trigonal SrMgAg₂Ga₂ [P3̄m1, No. 164] by r²SCAN → formation energy -0.33 eV/atom
cubic Ta₃NbCo₁₂ [Im3̄m, No. 229] by MACE-MPA-0 (machine-learned potential) → formation energy -0.22 eV/atom
hexagonal NbAuAl [P6̄m2, No. 187], (112̄0)-oriented surface, d_slab = 8.7 Å by MS-B86bl (remark: doubtful: it includes the strain energy of another functional's geometry) → surface energy 1.72 J/m2
orthorhombic MoZr₃O₈ [C222, No. 21] by r²SCAN → lattice constant a 5.667 Å, lattice constant b 10.44 Å, lattice constant c 5.671 Å, density 4.924 g/cm³, mean distance to the nearest neighbour 2.045 Å, mean distance from Mo to its 6 nearest neighbours 2.045 Å
monoclinic Ag₂In₂Se₃Te [C2, No. 5], phosphorus dopant on a tellurium site, 1 of 4 replaced by r²SCAN → theoretical widest gap near the Fermi level 0.420 eV, theoretical gap between filled and empty levels 0.000 eV
ilmenite-type ZnGeO₃, niobium dopant on a germanium site, 1 of 8 replaced by rSCAN (remark: doubtful: it includes the strain energy of another functional's geometry) → substitution energy -1.11 eV
Nb2Cu3Si [P63/mmc], Cr substituting for Nb, 1 in 12 by r²SCAN → substitution energy 0.51 eV
V [Pm-3n], (001) surface, 4.1 Å film by MS-PBEl (remark: doubtful: it includes the strain energy of another functional's geometry) → surface energy 2.88 J/m2; vs observed: V (bcc, Im-3m): mean surface energy 2.5 J/m²
hexagonal CsH [P6̄m2, No. 187], neutral hydrogen vacancy defect, supercell size: 36 atoms, chemical potential limit: Cs-rich by WC (remark: doubtful: it includes the strain energy of another functional's geometry) → formation energy 0.71 eV
K2BaCd2Te4 [C2/m] by HSE → theoretical smallest direct gap 2.129 eV
zinc-blende BeS [F-43m], Bi substituting for S, 1 in 27 by mBJ → net spin moment of the cell 1 μB, largest spin moment on one atom 0.507 μB
tetragonal Cs₂GeCl₄Br₂ [I4/mmm, No. 139], (100)-oriented surface, d_slab = 11.1 Å by SCAN+rVV10 (remark: doubtful: it includes the strain energy of another functional's geometry) → surface energy 0.18 J/m2
2H-MoSSe, two-dimensional (2D) nanosheet, 2 monolayers by rev-vdW-DF2 (remark: doubtful) → electron affinity 5.21 eV
hexagonal Ru₃Ir [P6₃/mmc, No. 194], nickel dopant on a ruthenium site, 1 of 18 replaced by DFT-LDA (remark: doubtful: it includes the strain energy of another functional's geometry) → substitution energy 0.45 eV
cubic VRuRhZn [F4̄3m, No. 216], (110)-oriented surface, d_slab = 8.4 Å by r²SCAN → density of states within about 0.2 eV of the Fermi level 0.678 states/eV per atom
HgZn2SSe2 [I-4m2], (100) surface, 8.0 Å film by DFT-LDA → electron affinity 4.66 eV
monoclinic MoVS₄ [Cm, No. 8], two-dimensional (2D) nanosheet, 1L nanosheet by r²SCAN+D3(BJ) → work function 6.12 eV
monoclinic SrGa₄O₇ [C2/c, No. 15], selenium dopant on an oxygen site (site 1 of 4), 1 of 14 replaced by r²SCAN → lattice constant a 14.08 Å, lattice constant b 9.537 Å, lattice constant c 5.727 Å, mean distance from the doped site to its 2 nearest neighbours 2.313 Å, change in volume per atom 7.248 %
MgAc2O4 [I4/mmm], (100) surface, 9.8 Å film by r²SCAN+D4 → electron affinity 1.37 eV
monoclinic MgZrAu₆ [C2/m, No. 12], neutral gold vacancy defect (next to 8 Au, 2 Mg and 2 Zr), 32-atom cell, chemical potentials of the pure elements by AM05 (remark: doubtful: it includes the strain energy of another functional's geometry) → formation energy 1.43 eV
tetragonal Ti₄AuAg [P4/mmm, No. 123] by r²SCAN-L → density of states within about 0.4 eV of the Fermi level 0.784 states/eV per atom
orthorhombic Pd₆AuZn₂ [Fmmm, No. 69], (010)-oriented surface, d_slab = 10.9 Å by vdW-DF3-opt1 → work function 5.21 eV
orthorhombic MgCdHgS₃ [Imm2, No. 44], (010)-oriented surface, d_slab = 4.1 Å by MS-PBEl → theoretical band gap 2.19 eV
tetragonal SrRhIrGe₂ [I4̄m2, No. 119], neutral germanium on the rhodium site, 25-atom cell, chemical potentials of the pure elements by mBEEF (remark: doubtful: it includes the strain energy of another functional's geometry) → formation energy 2.79 eV
orthorhombic EuIrSn₂ [Cmcm, No. 63] by PBEsol+SOC → density of states within about 0.2 eV of the Fermi level 1.691 states/eV per atom, largest spin moment on one atom 6.452 μB, largest orbital moment on one atom, in size 0.383 μB
Mn3Ge [Pm-3m] by GGA-PBEsol → density of states within about 0.4 eV of the Fermi level 1.196 states/eV per atom, spin polarisation near the Fermi level 47.06 %, largest spin moment on one atom 1.680 μB; vs observed: Mn3Ge (hexagonal, P63/mmc): ordered moment 2 μB (for Mn, neutron diffraction)
tetragonal Pd₄NiAl₅ [P4/mmm, No. 123] by HSE → density of states within about 0.2 eV of the Fermi level 0.252 states/eV per atom
monoclinic Ag₅Cu₃ [C2/m, No. 12] by r²SCAN → density of states within about 0.2 eV of the Fermi level 0.262 states/eV per atom
triclinic Se₃S₅ [P1, No. 1] by r²SCAN+D3(BJ) → mean electron effective mass 0.36 m_e
tetragonal Ti₂Ag [I4/mmm, No. 139], (100)-oriented surface, d_slab = 4.4 Å by r²SCAN+D3(BJ) → density of states within about 0.2 eV of the Fermi level 1.436 states/eV per atom
Hf3Rh3Ni2B [P-62m], neutral B-on-Ni antisite, 27-atom cell by SG4 → density of states within about 0.4 eV of the Fermi level 0.417 states/eV per atom
cubic Y₃Ni₆Al₂ [Im3̄m, No. 229], hafnium dopant on an yttrium site, 1 of 12 replaced by r²SCAN → density of states within about 0.4 eV of the Fermi level 0.620 states/eV per atom